## BaGeTe2 (space group C2/c, no. 15)
r2SCAN+rVV10 results
mean Bader charge (Ba): 1.40 e
mean Bader charge (Ge): 0.45 e
mean Bader charge (Te): -0.93 e

## LaNi$_2$Al$_2$ (space group P4/nmm, no. 129)
r2SCAN meta-GGA results
mean Bader charge (La): 1.45 e
mean Bader charge (Ni): -1.91 e
mean Bader charge (Al): 1.19 e

## half-Heusler LiCdAs
r2SCAN meta-GGA results
mean Bader charge (Li): 0.88 e
mean Bader charge (Cd): 0.44 e
mean Bader charge (As): -1.32 e

## LiCaWF8 (space group I-4)
r2SCAN+U results
mean Bader charge (Li): 0.92 e
mean Bader charge (Ca): 1.71 e
mean Bader charge (W): 3.19 e
mean Bader charge (F): -0.73 e

## Y$_4$O$_4$Te$_3$ (space group Amm2, no. 38)
r2SCAN meta-GGA results
mean Bader charge (Y): 2.13 e
mean Bader charge (O): -1.45 e
mean Bader charge (Te): -0.90 e

## barium cuprate (space group Cmcm, no. 63)
r2SCAN meta-GGA results
mean Bader charge (Ba): 1.57 e
mean Bader charge (Cu): 0.92 e
mean Bader charge (O): -1.25 e

## Pb$_2$CmSbO$_6$ (space group C2/c, no. 15)
r2SCAN meta-GGA results
mean Bader charge (Pb): 1.36 e
mean Bader charge (Cm): 2.13 e
mean Bader charge (Sb): 3.04 e
mean Bader charge (O): -1.31 e

## Ba$_3$Pd$_2$Ag$_2$Zn$_4$ (space group P$\bar{3}$m1, no. 164)
r2SCAN meta-GGA results
mean Bader charge (Ba): 1.23 e
mean Bader charge (Pd): -1.09 e
mean Bader charge (Ag): -0.63 e
mean Bader charge (Zn): -0.07 e

## Ti$_3$O$_3$N$_2$ (space group Cm, no. 8)
r2SCAN meta-GGA results
mean Bader charge (Ti): 2.22 e
mean Bader charge (O): -1.24 e
mean Bader charge (N): -1.48 e

## LaYRhGe (space group Amm2, no. 38)
r2SCAN meta-GGA results
mean Bader charge (La): 1.23 e
mean Bader charge (Y): 1.60 e
mean Bader charge (Rh): -1.45 e
mean Bader charge (Ge): -1.39 e

## SrLaAgIn (space group F$\bar{4}$3m, no. 216)
r2SCAN meta-GGA results
mean Bader charge (Sr): 1.30 e
mean Bader charge (La): 1.28 e
mean Bader charge (Ag): -1.12 e
mean Bader charge (In): -1.47 e

## NH4Au(SCN)2 (space group C2/c)
r2SCAN+rVV10 results
mean Bader charge (Au): 0.17 e
mean Bader charge (C): 0.60 e
mean Bader charge (N): -1.29 e
mean Bader charge (H): 0.50 e
mean Bader charge (S): 0.27 e

## Ba(O$_2$)$_3$ (space group Pbca, no. 61)
r2SCAN meta-GGA results
mean Bader charge (Ba): 1.68 e
mean Bader charge (O): -0.28 e

## Ru$_2$TaGe (space group I4/mmm, no. 139)
r2SCAN meta-GGA results
mean Bader charge (Ru): -0.72 e
mean Bader charge (Ta): 1.39 e
mean Bader charge (Ge): 0.05 e

## K2CoV2O7 (space group P-421m)
r2SCAN+U results
mean Bader charge (K): 0.88 e
mean Bader charge (Co): 1.43 e
mean Bader charge (V): 2.26 e
mean Bader charge (O): -1.10 e

## Y$_7$Mg$_2$Co$_2$ (space group Imm2, no. 44)
r2SCAN meta-GGA results
mean Bader charge (Y): 1.01 e
mean Bader charge (Mg): -0.97 e
mean Bader charge (Co): -2.58 e

## RbFeIrAs$_2$ (space group I$\bar{4}$m2, no. 119)
r2SCAN meta-GGA results
mean Bader charge (Rb): 0.78 e
mean Bader charge (Fe): 0.61 e
mean Bader charge (Ir): -0.57 e
mean Bader charge (As): -0.41 e

## YRhAs (space group P2$_1$/m, no. 11)
r2SCAN meta-GGA results
mean Bader charge (Y): 1.68 e
mean Bader charge (Rh): -0.69 e
mean Bader charge (As): -0.99 e

## Cu$_2$VTe$_3$ (space group C2/m, no. 12)
r2SCAN meta-GGA results
mean Bader charge (Cu): 0.15 e
mean Bader charge (V): 1.17 e
mean Bader charge (Te): -0.49 e

## Ba4H4ICl3 (space group P4mm)
r2SCAN+rVV10 results
mean Bader charge (Ba): 1.50 e
mean Bader charge (H): -0.70 e
mean Bader charge (I): -0.73 e
mean Bader charge (Cl): -0.83 e

## FrNpBr$_6$ (space group R$\bar{3}$m, no. 166)
r2SCAN+U results
mean Bader charge (Fr): 0.89 e
mean Bader charge (Np): 2.17 e
mean Bader charge (Br): -0.51 e

## Ac2H5 (space group I41/amd)
r2SCAN meta-GGA results
mean Bader charge (Ac): 1.85 e
mean Bader charge (H): -0.74 e

## TlAg$_3$HfS$_4$ (space group P$\bar{4}$3m, no. 215)
r2SCAN+rVV10 results
mean Bader charge (Tl): 0.68 e
mean Bader charge (Ag): 0.36 e
mean Bader charge (Hf): 2.01 e
mean Bader charge (S): -0.94 e

## Ba$_3$Ga$_4$Ge$_4$ (space group C2/m, no. 12)
r2SCAN meta-GGA results
mean Bader charge (Ba): 1.21 e
mean Bader charge (Ga): -0.15 e
mean Bader charge (Ge): -0.76 e